Computed values

* monoclinic HfO2 (P21/c), interstitial F next to interstitial H, net spin 1 μB at charge -1 and 0 μB at charge -2, in a metastable form at charge -2: HSE06 (remark: one charge is never the lowest (negative U); the pair isn't bound at some charges; one charge would lose its carrier to a band; such energies were too low in their lab check) vertical optical ionization energy, electron to the conduction band, initial charge state -2 0.66 eV
* β-silicon nitride, germanium replacing silicon (GeSi), net spin 0 μB at charge 0 and 1 μB at charge -1: HSE06 (remark: one charge is never the lowest (negative U); such energies were too low in their lab check) vertical optical ionization energy, electron to the conduction band, initial charge state -1 1.79 eV, vertical photoluminescence energy for hole capture at charge -1 3.98 eV
* 4H-silicon carbide (P63mc), copper replacing silicon (CuSi), on the hexagonal site of Si, net spin 1 μB at charge -2 and 0 μB at charge -3: r2SCAN (remark: such energies were too low in their lab check) vertical optical ionization energy, electron to the conduction band, initial charge state -3 0.48 eV, vertical photoluminescence energy for hole capture at charge -3 2.13 eV, vertical valence-band-to-defect transition energy, initial charge -2 2.59 eV
* monoclinic zirconium dioxide, tellurium replacing oxygen (TeO), on the O site with 4 Zr neighbours at a mean 2.21 Å, net spin 0 μB at charge +6 and 1 μB at charge +5: r2SCAN (remark: it has rearranged away from the named sites; one charge is never the lowest (negative U); an unsure charge correction; the host also self-traps holes; such energies were too low in their lab check) vertical valence-band-to-defect transition energy, initial charge +6 2.95 eV
* alpha-quartz silica (P3221), palladium replacing silicon (PdSi), net spin 0 μB at charge -2 and 1 μB at charge -3: DD-r²SCAN (remark: a lower electronic state was found; an unsure charge correction; a lower state was found; such values missed their lab check) vertical optical ionization energy, electron to the conduction band, initial charge state -3 3.07 eV, vertical photoluminescence energy for hole capture at charge -3 7.51 eV
* IGZO (P2/m), oxygen vacancy (VO), with its cations ordered, on the O site with 3 In + 1 Zn neighbours at a mean 2.12 Å, net spin 0 μB at charge +2 and 1 μB at charge +1, in a metastable form at charge +2: DD-r²SCAN (remark: one charge is never the lowest (negative U); such values missed their lab check) vertical optical ionization energy, electron to the conduction band, initial charge state +1 1.95 eV, vertical photoluminescence energy for hole capture at charge +1 2.13 eV
* gallium nitride, oxygen in an interstitial position (O_i), net spin 1 μB at charge -1 and 0 μB at charge -2, in a metastable form at charge -2: HSE06 (remark: one charge is never the lowest (negative U); such energies were too low in their lab check) vertical optical ionization energy, electron to the conduction band, initial charge state -2 1.82 eV, vertical photoluminescence energy for hole capture at charge -2 1.39 eV